Computed values

With DFT (r2SCAN), we obtain for TaFeRhZn in F-43m, cubic a magnitude of the spin contribution to the iron magnetic moment in the presence of SOC of 2.00 μB and a magnitude of the spin contribution to the rhodium magnetic moment in the presence of SOC of 0.22 μB.

Calculations on Ta2Nb5V in I4/mmm with DFT (r2SCAN) yield a magnitude of the spin contribution to the vanadium magnetic moment in the presence of SOC of 1.56 μB.

With r2SCAN+rVV10, we obtain for CsCoScTe3 in Cmcm, orthorhombic a magnitude of the spin contribution to the cobalt magnetic moment in the presence of SOC of 2.20 μB.

With r2SCAN+rVV10, we obtain for Ce2AsI2 in P-3m1, trigonal a magnitude of the spin contribution to the cerium magnetic moment in the presence of SOC of 1.02 μB and a net spin magnetic moment including spin–orbit interaction of 2.18 μB per formula unit.

Calculations on SrPuCl6 in R-3, rhombohedral with r2SCAN+U yield a magnitude of the spin contribution to the plutonium magnetic moment in the presence of SOC of 3.68 μB and a net spin magnetic moment including spin–orbit interaction of 3.84 μB per formula unit.

Calculations on Bi3TcO7 in P21 with DFT (r2SCAN) yield a magnitude of the spin contribution to the technetium magnetic moment in the presence of SOC of 1.14 μB and a net spin magnetic moment including spin–orbit interaction of 1.98 μB per formula unit.

Calculations on Na3NpSn2Se6 in C2/m, monoclinic with r2SCAN+rVV10 yield a magnitude of the spin contribution to the neptunium magnetic moment in the presence of SOC of 2.90 μB.

Calculations on TiCoPt in Cmcm with DFT (r2SCAN) yield a magnitude of the spin contribution to the titanium magnetic moment in the presence of SOC of 0.35 μB and a magnitude of the spin contribution to the cobalt magnetic moment in the presence of SOC of 1.38 μB.

Calculations on CoPd12Pt3 in P4/mmm with DFT (r2SCAN) yield a magnitude of the spin contribution to the cobalt magnetic moment in the presence of SOC of 2.35 μB, a magnitude of the spin contribution to the platinum magnetic moment in the presence of SOC of 0.26 μB and a net spin magnetic moment including spin–orbit interaction of 6.22 μB per formula unit.

With r2SCAN+rVV10, we obtain for KNpSn2Cl8 in P-1, triclinic a magnitude of the spin contribution to the neptunium magnetic moment in the presence of SOC of 3.56 μB and a net spin magnetic moment including spin–orbit interaction of 3.88 μB per formula unit.

Calculations on RbCoNp2S4 in Cmcm with DFT (r2SCAN) yield a magnitude of the spin contribution to the cobalt magnetic moment in the presence of SOC of 1.81 μB, a magnitude of the spin contribution to the neptunium magnetic moment in the presence of SOC of 3.46 μB and a net spin magnetic moment including spin–orbit interaction of 5.75 μB per formula unit.

Calculations on Eu2Pt7 in P63/mmc with DFT (r2SCAN) yield a magnitude of the spin contribution to the europium magnetic moment in the presence of SOC of 6.64 μB and a net spin magnetic moment including spin–orbit interaction of 13.34 μB per formula unit.

Calculations on Ca3PuTi4O12 in Pm with r2SCAN+U yield a magnitude of the spin contribution to the plutonium magnetic moment in the presence of SOC of 4.24 μB, a magnitude of the spin contribution to the titanium magnetic moment in the presence of SOC of 0.18 μB and a net spin magnetic moment including spin–orbit interaction of 3.85 μB per formula unit.

With r2SCAN+rVV10, we obtain for MnSeAt in Pmmn, orthorhombic a magnitude of the spin contribution to the manganese magnetic moment in the presence of SOC of 4.01 μB and a net spin magnetic moment including spin–orbit interaction of 4.07 μB per formula unit.

Calculations on Y6Co2Pt in Immm with DFT (r2SCAN) yield a magnitude of the spin contribution to the cobalt magnetic moment in the presence of SOC of 1.11 μB and a net spin magnetic moment including spin–orbit interaction of 0.08 μB per formula unit.

With r2SCAN+rVV10, we obtain for Tl2Pb3PaSe6 in C2/m, monoclinic a magnitude of the spin contribution to the protactinium magnetic moment in the presence of SOC of 0.86 μB and a net spin magnetic moment including spin–orbit interaction of 0.89 μB per formula unit.

With r2SCAN+rVV10, we obtain for Fr2KGdAt6 in Fm-3m a magnitude of the spin contribution to the gadolinium magnetic moment in the presence of SOC of 6.99 μB and a net spin magnetic moment including spin–orbit interaction of 6.99 μB per formula unit.

Calculations on BaCuCrTe3 in P21/m with r2SCAN+rVV10 yield a magnitude of the spin contribution to the chromium magnetic moment in the presence of SOC of 3.20 μB.

Calculations on Ce4CmO10 in I4/mmm, tetragonal with DFT (r2SCAN) yield a Cm-site μ_spin magnitude (incl. SO coupling) of 5.57 μB.

With DFT (r2SCAN), we obtain for LiTi2CoIr2Al2 in P-4m2, tetragonal a magnitude of the spin contribution to the cobalt magnetic moment in the presence of SOC of 1.44 μB.

With DFT (r2SCAN), we obtain for HfTaMn4 in P-6m2, hexagonal a magnitude of the spin contribution to the hafnium magnetic moment in the presence of SOC of 0.16 μB.

Calculations on TlCaVCl6 in P312, trigonal with r2SCAN+U+rVV10 yield a magnitude of the spin contribution to the vanadium magnetic moment in the presence of SOC of 1.76 μB and a net spin magnetic moment including spin–orbit interaction of 2.00 μB per formula unit.

Calculations on Fr2OsO3 in P63/mmc with r2SCAN+rVV10 yield a magnitude of the spin contribution to the osmium magnetic moment in the presence of SOC of 0.67 μB and a magnitude of the spin contribution to the oxygen magnetic moment in the presence of SOC of 0.19 μB.

Calculations on MgRu2Sn in P4/mmm, tetragonal with DFT (r2SCAN) yield a magnitude of the spin contribution to the ruthenium magnetic moment in the presence of SOC of 0.10 μB and a net spin magnetic moment including spin–orbit interaction of 0.20 μB per formula unit.